Simulation summary

Crystal, Symmetry, Case, Functional, Remark, Specific surface energy [J/m^2]
FeCo₃ (110), #47, d_slab = 4.0 Å, EAM (force field), -, 1.8
Co2GeSi, P21, "(001) surface, 17.9 Å film", DFT (PBEsol), -, 2.2
NiCu₂ (110), #225, d_slab = 11.4 Å, r2SCAN meta-GGA, doubtful: it includes the strain energy of another functional's geometry, 1.4
Cd₂Zn₃S₃Te₂ (112̄0), #160, d_slab = 6.3 Å, r2SCAN+D4, doubtful: it includes the strain energy of another functional's geometry, 0.4
HfZrCO (112̄0), #160, d_slab = 9.7 Å, MACE-MPA-0 (machine-learned potential), -, 2.1
fluorite-type SrCl₂ (111), -, d_slab = 16.0 Å, r2SCAN+rVV10+SOC, -, 0.3
beta-SbO₂ (001), -, d_slab = 14.3 Å, DFT (PBEsol), "doubtful: the cells may differ in a second way, such as a distortion that only some of them made, so their differences needn't come from the stated change", 1.6
CdZnSeTe (112̄0), #160, d_slab = 10.9 Å, Stillinger-Weber (force field), -, 0.7
tetragonal ZrAl₃ (100), -, d_slab = 10.0 Å, EAM (force field), -, 1.0
WMoGe₂Si₂ (100), #12, d_slab = 8.0 Å, PET-OMat-S (machine-learned potential), -, 1.6
PtNiSi₂ (100), #31, d_slab = 7.0 Å, RPBE, doubtful: it includes the strain energy of another functional's geometry, 1.4
ZnSnO₃ (001), #12, d_slab = 11.8 Å, SevenNet-0 (machine-learned potential), -, 0.6
TaNb (110), #221, d_slab = 13.9 Å, DFT-LDA, doubtful: it includes the strain energy of another functional's geometry, 2.5
CuGaSeTe, Cc, "(010) surface, 8.3 Å film", RPBE, doubtful: it includes the strain energy of another functional's geometry, 0.2
GaAl₂As₂P (010), #8, d_slab = 4.0 Å, DFT (PBE), -, 0.6
TaWMoSi₆ (100), #42, d_slab = 6.8 Å, PET-MAD-S 1.6 (machine-learned potential), -, 2.2
KAgIn₂Se₂ (112̄0), #164, d_slab = 8.1 Å, DFT (PBE), -, 0.2
La₃Sc (0001), #194, d_slab = 14.2 Å, DFT (PBE), doubtful: it includes the strain energy of another functional's geometry, 0.8
pyrolusite (MnO₂), -, "(100) surface plane, d_slab = 4.5 Å", DFT (PBEsol), not the ground state; doubtful: it includes the strain energy of another functional's geometry, 1.0
BaSi2, P6/mmm, "(11-20) surface, 12.3 Å film", PBE+D3(BJ), doubtful: it includes the strain energy of another functional's geometry, 0.5
wurtzite AlAs, P63mc, "(11-20) surface, 8.0 Å film", PET-OMat-S (machine-learned potential), -, 0.6
NaAgO (110), #216, d_slab = 5.9 Å, DFT (PBE), doubtful: it includes the strain energy of another functional's geometry, 0.2
w-InN (112̄0), -, d_slab = 5.3 Å, SevenNet-0 (machine-learned potential), -, 1.2
MoCo₂B₄ (001), #71, d_slab = 12.4 Å, PET-MAD-S 1.6 (machine-learned potential), -, 2.4